Simulation summary

optB86b-vdW gives a bilayer of α-In2Se3-type Al2Se3 (fourfold side up) on α-In2Se3-type Al2Se3 (fourfold side down) midway between AbBcA BaCcB and AbBcA CbAaC stacking (sites lettered from the bottom, anions in capitals) (remark: not checked against measurements; sensitive to the choice of valence shells) an E_tot − E_tot(AbBcA BaCcB stacking) of 15.29 meV per unit cell and an interlayer distance between facing atomic planes of 3.345 Å.